scalar-relativistic ωB97M-V gives a single gas-phase pair of neutral N and Ar atoms (lowest-lying state found, measured from the free-atom dissociation limit) (remark: not checked against measurements) an interaction potential at an internuclear distance of 1.4 Å of 5.193 eV, an interaction potential at an internuclear distance of 1.5 Å of 4.097 eV, an interaction potential at an internuclear distance of 1.6 Å of 3.435 eV, an interaction potential at an internuclear distance of 1.8 Å of 2.796 eV, an interaction potential at an internuclear distance of 2 Å of 1.628 eV and an interaction potential at an internuclear distance of 2.2 Å of 0.825 eV. scalar-relativistic r²SCAN predicts that an isolated pair of neutral Cu and Br atoms (lowest electronic state found, relative to the separate atoms) (remark: not checked against measurements) has an interaction potential at an internuclear distance of 0.25 Å of 10331.7 eV, an interaction potential at an internuclear distance of 0.3 Å of 6815.4 eV, an interaction potential at an internuclear distance of 0.35 Å of 4495.2 eV, an interaction potential at an internuclear distance of 0.4 Å of 3089.6 eV, an interaction potential at an internuclear distance of 0.45 Å of 2213.3 eV and an interaction potential at an internuclear distance of 0.5 Å of 1616.7 eV. scalar-relativistic CCSD(T) predicts that a single gas-phase pair of neutral Ru and Ba atoms (lowest-lying state found, measured from the free-atom dissociation limit) (remark: not checked against measurements) has an interaction potential at an internuclear distance of 0.35 Å of 9071.1 eV, an interaction potential at an internuclear distance of 0.4 Å of 6276.0 eV, an interaction potential at an internuclear distance of 0.45 Å of 4534.9 eV, an interaction potential at an internuclear distance of 0.5 Å of 3361.5 eV, an interaction potential at an internuclear distance of 0.6 Å of 1903.1 eV and an interaction potential at an internuclear distance of 0.7 Å of 1100.0 eV. scalar-relativistic Hartree-Fock gives a single gas-phase pair of neutral Rb and Sr atoms (lowest-lying state found, measured from the free-atom dissociation limit) (remark: not checked against measurements) an interaction potential at an internuclear distance of 0.7 Å of 712.8 eV, an interaction potential at an internuclear distance of 0.8 Å of 455.0 eV, an interaction potential at an internuclear distance of 0.9 Å of 305.3 eV, an interaction potential at an internuclear distance of 1 Å of 210.5 eV, an interaction potential at an internuclear distance of 1.1 Å of 147.1 eV and an interaction potential at an internuclear distance of 1.2 Å of 105.2 eV.